RhCoAl2 [Fm-3m], (110) surface, 12.3 Å film
functional: HSE06
mean density of states in a window of roughly ±0.2 eV centred on EF: 0.251 states/eV per atom

BaCrSn2F8 [P-1], Cu substituting for Sn, 1 in 6
functional: HLE16
total spin magnetic moment of the cell: 11.09 μ_B
largest atomic spin magnetic moment: 3.880 μ_B